compound; symmetry; functional; theoretical band gap [eV]
Mo-Ni compound MoNi; P2_1/m; r2SCAN meta-GGA; 0.00
Na8Ca; I4/mmm; r2SCAN meta-GGA; 0.00
Sn3O2F2; Fdd2; HSE06 hybrid DFT; 1.73
LiMg2Al9Sb8Te4; I222; r2SCAN+rVV10; 1.55
LiMgGeO2(BO3); Pbam; r2SCAN+rVV10; 4.49
Li3FeAl2O6 (lithium iron aluminum oxide); Pna2_1; r2SCAN+U; 3.71
CuScGaO4 (copper scandium gallium oxide); P2/m; HSE06 hybrid DFT; 2.93
CsMg4Sb3 (cesium magnesium antimonide); P4/mmm; r2SCAN+rVV10; 1.21
TcSn16Ge8Si7; P-4; HSE06 hybrid DFT; 0.50
Cu2InGaS4 (copper indium gallium sulfide); I-42m; r2SCAN meta-GGA; 0.58
AgZnInSe3 (silver zinc indium selenide); Cm; HSE06 hybrid DFT; 0.95
KCuZnTiS4; Ama2; HSE06 hybrid DFT; 2.87
Ni-In-Sn compound NiInSn2; Cmce; r2SCAN meta-GGA; 0.00
NiSbAsO6; P312; HSE06 hybrid DFT; 4.15
Sc11Ga4SnO24 (scandium gallium tin oxide); P1; HSE06 hybrid DFT; 2.45
CdPd7BrF15; P1; r2SCAN0; 3.93